formula & system & functional & remark & log10 of the defect diffusion coefficient in cm²/s for charge state +1 at 100 °C & log10 of the defect diffusion coefficient in cm²/s for charge state +1 at 200 °C & log10 of the defect diffusion coefficient in cm²/s for charge state +1 at 300 °C & log10 of the defect diffusion coefficient in cm²/s for charge state +1 at 400 °C \\
\hline
hydrogen interstitial defect in amorphous In-Ga-Zn oxide of metal composition In:Ga:Zn = 4:1:1 & structure 1, 174 atoms per cell & HSE06 + transition-state theory with r2SCAN prefactors & a learned potential made the glass; the activation energy is too high, to judge by measurements & -21.7 & -17.3 & -14.4 & -12.4 \\